Task: estimate the HSE06@PBE result for the (110) facet of BSbO$_{4}$ (space group I4$_{1}$/amd) (film thickness 6.7 Å).
Answer: VBM depth below vacuum 9.4 eV

Task: estimate the PET-MAD-S 1.6 (machine-learned potential) result for Ba$_{2}$SnAs$_{2}$ (space group Cmc2$_{1}$).
Answer: compression modulus 35 GPa

Task: estimate the PBE result for PtPd$_{2}$NiSi$_{3}$Ge (space group Pm) (remark: doubtful: it includes the strain energy of another functional's geometry).
Answer: mixing energy relative to PtPd$_{2}$NiGe$_{4}$ and PtPd$_{2}$NiSi$_{4}$ in the Pm structure -0.058 meV/atom

Q: What does r2SCAN give for the (10$\bar{1}$0) facet of PtAu (space group R$\bar{3}$m) (film thickness 4.9 Å) (remark: doubtful: it includes the strain energy of another functional's geometry)?
A: The surface formation energy is 1.4 J/m².

Q: What does RPBE give for the (111) surface of FeSi2 (space group Fm-3m) (6.2 Å film)?
A: The calculated energy band gap is 0.0 eV.
In experiments on bulk FeSi2 (β, Cmce), the band gap is 0.85 eV (direct, approximate).

Q: What does PBEsol give for C incorporated on the N sublattice in gallium(III) nitride (space group I$\bar{4}$m2) (doped at 1 in 16, biaxially strained by -2.4% in the (001) plane) (remark: doubtful: the moment doesn't fit the electron count, so bands are partly filled on this k-mesh)?
A: The net spin magnetisation per cell is 0.500 Bohr magnetons and the maximum local spin moment is 0.103 Bohr magnetons.

Task: estimate the MACE-MPA-0 (machine-learned potential) result for HfTiSiGe (space group Pm).
Answer: lowest ω$_{opt}$(Γ) (< 0 if imaginary) 96.91 cm-1

Task: estimate the PBE result for a neutral C interstitial in HfZr3N4 (space group I4/mmm) (32-atom cell).
Answer: DOS within ~0.4 eV of E$_{F}$ 0.299 states/eV per atom

Task: estimate the r2SCAN result for a neutral Al-site vacancy (site 1 of 4) in In$_{2}$Al$_{2}$AsSb$_{3}$ (space group Pm) (32-atom supercell).
Answer: average nearest-neighbor outward relaxation at the defect site -0.255 Å and largest displacement of a host atom 0.469 Å

Task: estimate the PBEsol result for Zn incorporated on the In sublattice in indium(III) antimonide (space group P3m1) (sublattice concentration 1/18).
Answer: lattice parameter along the a axis 4.573 Å, lattice constant c 7.523 Å, ⟨d⟩ from the doped site to its 4 NNs 2.639 Å and relative change in mean atomic volume -1.882 %

Task: estimate the r2SCAN result for the (010) facet of Sc$_{3}$InAlN$_{5}$ (space group Imm2) (film thickness 6.7 Å).
Answer: mean nearest-neighbour distance 2.168 Å, film thickness t from the outermost nuclear positions 4.660 Å and smallest interatomic separation 2.047 Å

Task: estimate the r2SCAN result for Al incorporated on the Cd sublattice (site 2 of 4) in Cd$_{4}$ZnS$_{3}$Se$_{2}$ (space group R3m) (25% Al doping).
Answer: calculated widest gap in the density of states around E$_{F}$ 0.724 eV and calculated electronic gap between occupied and empty levels 0.000 eV